First-principles data

crystal; space group; case; functional; remark; result
α-cristobalite SiO2(101) with 4.9 single silanols per nm²; -; "reaction O-WCl5* + NH3 → O-WCl4(NH2)* + HCl (co-reactant's ligand exchange; following O-H* + WCl6 → O-WCl5* + HCl; the grafted W is bonded to one O of the surface), 1.63 nm² cell"; r2SCAN+rVV10; -; change in slab dipole per cell along the outward normal from before to after the step, once any volatile product has left -0.04 e Å
NH₃* → NH₂* + H* on Ir(211) precovered with 9.1 NH/nm²; -; in-plane cell area 1.09 nm²; rev-vdW-DF2; "this method missed its lab check on clean surfaces' barriers; the layer rearranges into a higher form than its reference, and a lower one may exist"; reverse barrier referenced to the products adsorbed separately 0.96 eV
rutile TiO₂; P4₂/mnm; Tc incorporated on the Ti sublattice (TcTi), N↑ − N↓ equivalent to 1 μB at q = +2 and 2 μB at q = +1; HSE06 hybrid DFT; depends on the cell's size; "trap level E_t − E_v (2+/+) 1.41 eV; trap depth E_c − E_t (2+/+) 2.01 eV"
Si; -; S–N defect pair (S_Si–Nᵢ), charge 0, spin 1/2, about Cs symmetry, nucleus: Si with 4 Si at 2.35 to 2.36 Å, 3.87 Å from the atom with the most spin; HSE06 hybrid DFT; the cell is far too small for this state; "spin density integrated over the atom's Voronoi cell 0.010 electrons; atomic s spin population ρ_s (PAW sphere) 0.002 electrons; spin-up minus spin-down p occupation in the atom's PAW sphere 0.001 electrons"
amorphous Ga-Zn oxide (Ga:Zn = 1:2); -; "O atom (bonded to 3 Zn; 3.54 Å from the defect) at an O vacancy holding one H (charge +1; as H on metal; the missing O was bonded to 1 Ga and 2 Zn; nearest metals Ga at 1.8 Å, Zn at 1.9 Å, Zn at 2.4 Å, Zn at 3.3 Å and Zn at 3.4 Å)"; r2SCAN meta-GGA; "not checked against measurements; a learned potential made the glass; without the cell's charged background, about 0.2 eV higher per unit of positive charge; with the core hole its sign may differ"; "initial-state O 1s core-level binding energy shift relative to the O average in the defect-free film -0.63 eV; initial-state ΔBE(O 1s) vs. the same atom without the defect 0.04 eV"
NbB₂; P6/mmm; Be diffusing by the vacancy mechanism, on the Nb sublattice, in a pair with one Nb vacancy; RPBE on r2SCAN geometries; not checked against measurements; solute–vacancy binding energy (positive = attractive) 0.44 eV
reaction Ni(CH3C(O)CHC(CH2)O)(acac)* → Ni(acac)* + CH3C(O)CHC(CH2)O* on Ni/Si-terminated NiSi(010) (axes b < a < c); -; acac: acetylacetonate; harmonic transition-state theory on RPBE//rev-vdW-DF2; "the surface itself rearranges; a lower path, on which other bonds change too, may exist; may include a sideways shift of the top layer, which this method favours"; "log10(k_1/s⁻¹), forward step, T = 200 °C 7.9; log10(k_1/s⁻¹), forward step, T = 300 °C 8.2; log10(k_1/s⁻¹), forward step, T = 400 °C 8.3"
tetragonal (P42/nmc) HfO₂:Al,H with Al at a cation-site fraction of 3.12% and H at an anion-site fraction of 1.56%; -; zero stress, one Hf₃₁AlO₆₃H special quasirandom structure (SQS); r2SCAN meta-GGA; "the same calculation in r2SCAN+rVV10 missed its lab check; the tetragonal cell is distorted, and is tetragonal only on average"; total energy difference with respect to the polar Pca2_1 polymorph 54.4 meV per formula unit